rutile MgF2 in P42/mnm, interstitial Ru by HSE06 (remark: a lower state may be missing; this method missed its lab check on levels) => zero phonon line (hole capture at charge +1) 5.12 eV, relaxation energy (hole capture at charge +1) 2.39 eV, mean phonon energy (hole capture at charge +1) 51 meV, lower bound on the Huang Rhys factor (hole capture at charge +1) 47.4, classical barrier to nonradiative capture (hole capture at charge +1) 0.77 eV, emission peak if radiative (hole capture at charge +1) 2.72 eV
decomposition of Al(Me-amd)* to Al* and Me-amd* on copper (111), Me-amd: N,N'-dimethylacetamidinate by optB88-vdW//rev-vdW-DF2 (remark: the same calculation in rev-vdW-DF2 missed its lab check; DFT didn't follow the whole path) => activation barrier from the adsorbed reactant 1.52 eV
zinc-blende InP in No. 216, diffusion of interstitial Hf, path: the lowest for long-range travel, charge +2 by r2SCAN (remark: this method missed its lab check) => migration volume (positive if pressure raises the barrier) -4.2 Å³, slope of the migration barrier with tensile biaxial strain in the (001) plane (minimum over orientations) 14 meV/%, slope of the migration barrier with tensile biaxial strain in the (001) plane (maximum over orientations) 21 meV/%, slope of the migration barrier with tensile strain under uniaxial stress along [110] (minimum over orientations) -17 meV/%, slope of the migration barrier with tensile strain under uniaxial stress along [110] (maximum over orientations) 30 meV/%
Hf on Si's site near the interface of pseudomorphic Si0.75Ge0.25 on Si(001), 2.1 Å into the Si0.75Ge0.25 from interface 1, at a site bonded to 4 Si by TASK (remark: one site in one model; shallow levels aren't counted) => stable charge across the gap of Si0.75Ge0.25 0.00 e
wurtzite-type AlN with gallium substituted on 4.17% and yttrium on 4.17% of the cation sites, stress-free, one quasi-random Al44Ga2Y2N48 cell, lowest unconstrained path found for polarization reversal in 48 formula units by r2SCAN+rVV10 (remark: not checked against measurements) => switching barrier 86.1 meV per formula unit
the reaction CH3C(CH2)N* → CH3CN* + CH2* on Si-terminated CoSi2(111) precovered with 5.4 N per nm², 1.12 nm² cell by harmonic transition-state theory on r2SCAN+rVV10//rev-vdW-DF2 (remark: the same calculation in rev-vdW-DF2 missed its lab check on clean surfaces' barriers; the surface itself rearranges; the layer has a lower arrangement that the search missed; the barrier may be too high, as the path starts above the reactants' lowest state; may include a further rebuilding of the surface; the layer is metastable) => log10 of the forward rate constant in s⁻¹ (200 °C) -17.1, log10 of the forward rate constant in s⁻¹ (300 °C) -11.8, log10 of the forward rate constant in s⁻¹ (400 °C) -8.1
β-Ga2O3 (C2/m) with As on 8.33% of the Ga sites (3.2×10²¹ cm⁻³), periodic array of neutral dopants, site beside 6 O, at the undoped r2SCAN lattice, site symmetry m, no spin-orbit coupling by r2SCAN (remark: not checked against measurements) => calculated mean energy of the As s level in the gap (above the valence band edge) 1.76 eV, calculated bottom of the As s level in the gap (above the valence band edge) 1.27 eV, calculated top of the As s level in the gap (above the valence band edge) 1.96 eV, filling of the As s level in the gap 100 %, share on As of the As s level in the gap 29 %
(2×1)-reconstructed Si0.5Ge0.5(100) surface with each dimer atom capped by a single H, band of the torsion of CH3 bonded to C (mixed with the motion of the slab's own bonds; one mode per cell) at the reacting site after the step Si-H* + Hf(NEtMe)4 → Si-Hf(NEtMe)3* + HNEtMe, 1.2 nm² cell by r2SCAN+rVV10 (remark: not checked against measurements; one random arrangement of the alloy; the product may have lower forms; less sure, as it couples to atoms that were held) => infrared intensity (per cell, field normal to the surface) 0.0 km/mol
TiSi in No. 62, vacancy-mediated migration of In, on Si's site, paired with a vacancy of Si, axes b < c < a by r2SCAN (remark: this method missed its lab check) => activation energy of diffusion at a fixed vacancy concentration 3.06 eV
Mo(110), with half a layer of O in threefold hollows (2×1), Si atom (in SiH3; bonded to 3 H, and to O of the surface) of the adsorbed product of the step SiH3(NiPr2) → SiH3* + NiPr2*, coverage 0.89 per nm² by r2SCAN+rVV10 (remark: the product may have lower forms) => bond length Si-H 1.48 Å, bond length Si-O (to the surface) 1.67 Å, height above the adsorbate-free surface's top heavy atom 1.9 Å
amorphous In-Ga-Zn oxide (In:Ga:Zn = 1:3:2), O atom (bonded to 1 In and 2 Ga; 3.31 Å from the defect) at interstitial H (charge -1; as a hydroxyl; nearest metals Zn at 2.7 Å, Ga at 2.7 Å, Ga at 2.9 Å, In at 2.9 Å and Ga at 3.2 Å) by HSE06 on r2SCAN geometries (remark: such values missed their lab check; a learned potential made the glass; metals trap two of the electrons, and in HSE06 such forms are almost never as stable as charge +1) => quadrupole coupling C_Q of ¹⁷O 5.27 MHz
(110)-oriented silicon with hydrogen surface termination outside the reaction site, band of the antisymmetric deformation of SnH3 bonded to Si (2 modes per cell) at the reacting site after the step SnH4(g) → SnH3* + H* (at two bonded surface atoms (bare Si and bare Si)), 1.3 nm² cell by r2SCAN+rVV10 (remark: the product may have lower forms) => harmonic wavenumber (intensity-weighted mean) 719 cm-1, harmonic wavenumber with D in place of H 510 cm-1
WSi2 in No. 139, point defect P_{i}, under 1 bar of P2, if no compound forms by r2SCAN (remark: not checked against measurements) => log10 of the solubility in P atoms per host atom (100 °C) -81.6, log10 of the solubility in P atoms per host atom (400 °C) -47.2, log10 of the solubility in P atoms per host atom (800 °C) -31.3
HI(ads) → H(ads) + I(ads) on Al/Ir-terminated IrAl(110) with a preadsorbed I coverage of 4.9 nm⁻², 1.02 nm² cell by harmonic transition-state theory on RPBE//rev-vdW-DF2 => log10 of the backward rate constant in s⁻¹ (300 °C, per site at unit coverages) 4.0
ordered Hf0.5Zr0.5O2 in No. 7, V_{O}-Si_{Hf} associate, on the O site with 2 Hf + 2 Zr neighbours at a mean 2.19 Å, net spin 1 μB at charge +1 and 0 μB at charge 0, in a metastable form at charge 0 by r2SCAN (remark: one charge is never the lowest (negative U); the host also self-traps holes; such energies were too low in their lab check) => vertical emission energy if radiative (hole capture at charge 0) 2.62 eV, vertical photoionization energy (hole release from charge +1) 4.18 eV
W in No. 229, randomly distributed Rh_W substitutional defects, 3.0 per 100 lattice sites, atoms at rest, averaged over directions by LDA + Kubo-Greenwood on PBEsol geometries => residual resistivity 17.6 μΩ cm, residual resistivity per defect concentration 5.9 μΩ cm per % of sites
gas-phase ion-pair formation e⁻ + Sc(NMe2)2(OH) → Sc(NMe2)(OH)⁺ + NMe2⁻ + e⁻ by CCSD(T)//ωB97X-D3(BJ) (remark: not checked against measurements) => thermochemical threshold energy at 0 K 8.98 eV
hydrogen at an interstitial site near the junction of orthorhombic-phase Hf0.5Zr0.5O2(100) and amorphous SiO2, 6.2 Å into the orthorhombic Hf0.5Zr0.5O2 from interface 2, bonded to 1 O at charge +1, bonded to 1 Hf + 1 Zr at charge -1 by HSE06 (remark: one site in one model; its depth differs with its charge; this method missed its lab check) => transition level above valence band of orthorhombic Hf0.5Zr0.5O2 (+1/-1) 3.90 eV, transition level below conduction band of orthorhombic Hf0.5Zr0.5O2 (+1/-1) 1.67 eV, transition level above valence band of amorphous SiO2 (+1/-1) 4.26 eV, transition level below conduction band of amorphous SiO2 (+1/-1) 3.21 eV
elementary step RuCl2(CO)3* → RuCl(CO)3* + Cl* on RuAl(100) (Al termination) with C2H5 pre-adsorbed at 3.7 per nm², 1.07 nm² cell by r2SCAN+rVV10//rev-vdW-DF2 (remark: the same calculation in rev-vdW-DF2 missed its lab check on clean surfaces' barriers; the layer rearranges into a higher form than its reference, and a lower one may exist) => activation barrier from the adsorbed reactant 0.68 eV, energy of the transition state relative to the gas-phase reactant -3.03 eV
ordered Mg0.5Zn0.5Se in No. 115, point defect Ag_{i}, an ordered alloy, in the growth that favours it most, with chemical potentials relative to the elements of 0 eV for Ag by r2SCAN+rVV10 with HSE06 band edges (remark: a lower state may be missing; the defect may not keep this charge in a larger cell; not checked against measurements) => formation energy with Fermi level at valence band top (charge +2) 0.52 eV
4H-SiC in P63mc, B on Si's site next to Sc on Si's site, 4H polytype, charge 0, on the Si site with 4 C at 1.88 to 1.89 Å, atom: C with 1 B at 1.61 Å, 1 C at 1.84 Å, 2 Si at 1.99 to 2.00 Å and 1 Sc at 2.34 Å, 1.6 Å from the defect by r2SCAN ΔSCF (remark: such values missed their lab check) => core-level C 1s binding-energy shift (relative to the same site in the perfect crystal) 1.28 eV, core-level C 1s binding-energy shift (relative to the mean over C's sites in the perfect crystal) 1.25 eV, initial-state part of the C 1s shift (relative to the same site in the perfect crystal) 1.75 eV, final-state (screening) part of the C 1s shift (relative to the same site in the perfect crystal) -0.47 eV
2H-AlN, point defect Ir_{Al}, charge -1, spin 3/2, about C3v symmetry, nucleus: Al with 4 N at 1.84 to 1.91 Å, 3.01 Å from the atom with the most spin, mean of 3 alike by HSE06 (remark: the isotropic part lacks core polarization) => principal ²⁷Al hyperfine value (smallest in size) 2.94 MHz, principal ²⁷Al hyperfine value (middle in size) 3.53 MHz, principal ²⁷Al hyperfine value (largest in size) 4.91 MHz
interstitial O in a non-crystalline In-Ga-Zn mixed oxide (In:Ga:Zn = 2:1:1 by moles of metal), at a site where it rests at charge 0 as a peroxide ion, with O bonded to In at 2.25 Å, In at 2.34 Å, and O bonded to In at 2.23 Å, In at 2.29 Å, In at 2.30 Å, Fermi level at the conduction band minimum, against ½O2 by r2SCAN (remark: a learned potential made the glass; not checked against measurements, and a related check on crystals missed; one site in one model; includes a lasting rearrangement of the glass) => formation energy (charge -2) -0.73 eV
SiH2CH3(ads) on CoSi(100) (Co/Si-terminated, precovered with Cp at 1.9 × 10¹⁴ cm⁻²), 1.56 nm² cell by optB88-vdW//rev-vdW-DF2 (remark: the same calculation in rev-vdW-DF2 missed its lab check on clean surfaces) => formation energy (against CH4(g), SiH4(g) and H2(g)) -0.95 eV
reaction of the NH2O⁻ ion with SiH2(GeH3)-H (a cluster model of SiGe) in water that breaks the Si-H bond, 3 further explicit waters, etchant at 1 mol/L, associative path by r2SCAN-D4/SMD//B3LYP-D4 (remark: this method missed its lab check; the change with temperature is unreliable) => log10 of the Eyring rate per bond in s⁻¹ (80 °C, 1 mol/L of etchant) 2.5
Mo2C in No. 60, point defect Si_{Mo}, rich limits set by the pure elements or spontaneous vacancies, ignoring other compounds by RPBE on r2SCAN geometries (remark: not checked against measurements) => solution energy (Mo-rich, Si from bulk Si) 1.93 eV, solution energy (C-rich, Si from bulk Si) 1.65 eV
a Ga vacancy near the interface of amorphous SiO2 on amorphous InGaZnO4, 2.6 Å into the amorphous InGaZnO4 from interface 1 by TASK (remark: one site in one model; one charge is only metastable; the glass itself may hold the carrier; the defect moves or rebonds away from this site; includes a wider rearrangement of the stack; an unsure charge correction; the same calculation in HSE06 missed its lab check) => transition level above valence band of amorphous InGaZnO4 (+3/+2) -0.34 eV
1 ML H(fcc)/Ru(0001), C atom (in a molecule with no bond to the surface; bonded to 3 H and Al; one of 2 alike) of intact adsorbed AlMe2(OiPr), coverage 0.99 per nm² by r2SCAN on r2SCAN+rVV10 geometries (remark: at best metastable, as a reacted form is lower) => Bader charge of C (ground state) -0.77 e, Bader charge of C (with the core hole, counting its charge) -1.38 e, adsorbate's gain of Bader electrons with the core hole (which overstates the charge transfer) 0.24, range of the initial-state C 1s shifts over the like atoms (highest less lowest) 0.10 eV
ZnEt2 adsorbed on bare WC(0001), ending in W, coverage 1.14 per nm², reacted: split into ZnC2H5 (on W) and C2H5 (on W), 1 Zn-C bond opened by vdW-DF2 (remark: the same calculation in r2SCAN+rVV10 missed its lab check; other products may be lower) => reactive adsorption energy from the gas (negative if exothermic) -1.79 eV
α-cristobalite SiO2(101) with single silanols (one OH per surface Si) at 4.9 per nm², reaction O-Mn(iPr-amd)* + H2 → O-MnH* + HiPr-amd (co-reactant's ligand exchange; following O-H* + Mn(iPr-amd)2 → O-Mn(iPr-amd)* + HiPr-amd; the grafted Mn is bonded to one O and one OH of the surface; iPr-amd = N,N'-diisopropylacetamidinato), 1.63 nm² cell by transition-state theory on rev-vdW-DF2//r2SCAN+rVV10 (remark: r2SCAN+rVV10 missed its lab check on barriers; a lower path may exist; the products lie above the transition state) => log10 of the rate of crossing the barrier in s⁻¹ (from the gas at 1 Torr, per free site, 100 °C) -8.8, log10 of the rate of crossing the barrier in s⁻¹ (from the gas at 1 Torr, per free site, 200 °C) -6.2, log10 of the rate of crossing the barrier in s⁻¹ (from the gas at 1 Torr, per free site, 300 °C) -4.4, log10 of the rate of crossing the barrier in s⁻¹ (from the gas at 1 Torr, per free site, 400 °C) -3.2
reaction Ir(MeCp)(chd)* + O* → Ir(MeCp)* + cyclo[CH(O)CHCH2CH2CHCH]* on Ir(111) precovered with 5.0 O per nm², 1.61 nm² cell, chd: 1,3-cyclohexadiene by harmonic transition-state theory on r2SCAN+rVV10//rev-vdW-DF2 (remark: the same calculation in rev-vdW-DF2 missed its lab check on clean surfaces' barriers; the path may rise further; only an estimate, as no saddle converged; may be too fast, as any rise to the separated fragments isn't counted) => log10 of the forward rate constant in s⁻¹ (200 °C, per site at unit coverages) 0.8, log10 of the forward rate constant in s⁻¹ (300 °C, per site at unit coverages) 3.0, log10 of the forward rate constant in s⁻¹ (400 °C, per site at unit coverages) 4.5
o-HfO2 in No. 29, point defect In_{Hf}, charge 0, spin 1/2, about C1 symmetry, nucleus: O with 3 Hf at 2.05 to 2.15 Å, 4.92 Å from the atom with the most spin by HSE06 (remark: a lower, rearranged state exists; the electron may be partly the host's own) => isotropic ¹⁷O hyperfine coupling a -3.33 MHz, axial ¹⁷O hyperfine coupling b (A∥ = a + 2b) -4.10 MHz, quadrupole coupling eQVzz/h of ¹⁷O 1.27 MHz, field-gradient asymmetry η 0.63, net spin on the atom (in its Voronoi cell) 0.022 electrons, net s spin on the atom (in its PAW sphere) 0.001 electrons